| Compound | Space group | Method | Result |
|---|---|---|---|
| triclinic C18H26CuN4O4 | P-1 | r²SCAN+rVV10 shifted to the HSE06 gap | long-wavelength refractive index 1.69; electronic dielectric constant 2.86; RI at 589 nm 1.72; birefringence in the long-wavelength limit 0.251; birefringence Δn at 589 nm 0.284; constringence 30 |
| trigonal Ca3Pt2Zn2As4 | P-3m1 | r²SCAN | real part of the dielectric function at 633 nm 3.3; Im(ε) at 633 nm 7.2 |
| VAs | Cmcm | r²SCAN | main component Vzz of the EFG tensor at V 1.58 ×10²¹ V/m²; quadrupole asymmetry parameter for vanadium 1; magnitude of e²qQ/h at the V site 1.98 MHz; highest nuclear quadrupole resonance frequency of vanadium 0.379 MHz; main component Vzz of the EFG tensor at As 1.34 ×10²¹ V/m²; quadrupole asymmetry parameter for arsenic 0.02 |
| cubic Nb6CoAl | Pm-3 | r²SCAN | elastic tensor component C11 318 GPa; elastic tensor component C12 106 GPa; elastic tensor component C44 61.8 GPa |
| monoclinic KIn2F8 | C2/m | r²SCAN | energy above the convex hull 24 meV/atom; cohesive energy per atom 3.77 eV/atom; mass per unit volume 4.88 g/cc |
| Hf4N3 | R3m | r²SCAN | logarithmic derivative of the magnetic moment with respect to volume -0.32; K 226 GPa |
| SrCu3Ru4O12 | Im-3 | HSE | theoretical smallest direct band-gap energy Eg,dir 0.86 eV |
| orthorhombic Hf3Ni2Rh | Cmmm | r²SCAN | theoretical band gap 0.00 eV |
| orthorhombic Ca3Cu4Ge4 | Immm | r²SCAN | elastic tensor component C11 156 GPa; elastic tensor component C12 30.3 GPa; elastic tensor component C13 64.2 GPa; elastic tensor component C22 106 GPa; elastic tensor component C23 51.0 GPa; elastic tensor component C33 138 GPa |
| CsSeCN | Pnma | r²SCAN+rVV10 | bulk modulus K 16 GPa |
| CaTiF5 | P21/c | r²SCAN+U | density-of-states mass of conduction electrons 17 m_e; Nc at 300 K 1.7e+21 cm⁻³; ΔE to next CB (same spin) 0.00 eV; separation between Ec↑ and Ec↓ 0.67 eV; effective hole mass 20 m_e; hole DOS mass mdh 14 m_e |
| cubic YCu3Pd4O12 | Im-3 | r²SCAN | TCW -19 K |